Computed values

Q: What does WC give for AlFe2V (#225) (-4.5% axial strain in the [001] direction) (remark: doubtful)?
A: The average DOS within approximately ±0.2 eV of the Fermi level is 0.113 states/eV per atom.

Q: What does DFT-PBEsol give for CaCuP (#189) (remark: without LO-TO splitting)?
A: The highest Γ-point phonon frequency is 324 cm⁻¹.

Task: estimate the PBE+D3(BJ) result for TiSe2 (P-3m1) (on the lattice of SnSe2).
Answer: mean Fermi velocity ⟨v_F⟩ 2.008 10⁵ m/s

Q: What does DFT-PBEsol give for Sc2YAlO6 (P-6m2)?
A: The V/N is 12.2 Å3/atom.

Q: What does DFT-PBE give for Fe2Pt3Pd3 (P4mm)?
A: The net magnetization is 1.07 μB/atom.

Task: estimate the SevenNet-0+D3(BJ) (machine-learned potential) result for ZnMg2Cl6 (#12) (biaxially strained by +1% in the (100) plane).
Answer: energy relative to the unstrained structure 0.615 meV/atom and mean biaxial stress (tension positive) 0.429 GPa

Task: estimate the DFT-PBEsol result for Ga2In3N3As2 (#44).
Answer: E_form -0.03 eV/atom

Task: estimate the DFT-PBEsol result for W2NbGeSi5 (#8).
Answer: V/N 14.0 Å3/atom

Task: estimate the DFT-PBE result for ordered GeS0.2Te0.8 (#139).
Answer: V/N 25.9 Å3/atom

Q: What does DFT-PBEsol give for a sheet of TaAsCl (+0.8% uniaxial strain along a shortest lattice vector) (remark: doubtful: the cells may differ in a second way, such as a distortion that only some of them made, so their differences needn't come from the stated change)?
A: The E_vac − E_F is 5.02 eV.

Q: What does CHGNet 0.3.0 (machine-learned potential) give for a sheet of TaS2 (both in-plane lattice constants changed by +1%)?
A: The energy relative to the unstrained structure is 1.764 meV/atom and the mean in-plane stress (σ_xx + σ_yy)/2 (negative in compression) is 0.780 N/m.

Task: estimate the DFT-PBEsol result for SiGe (P3m1) (-2% uniaxial strain along [0001]).
Answer: length of lattice vector a 3.946 Å, unit-cell parameter c 9.425 Å, crystallographic density D_x 3.948 g/cm3, average distance from each atom to its closest neighbor 2.374 Å, min. Si–1NN distance 2.329 Å and maximum first-shell bond length around silicon 2.402 Å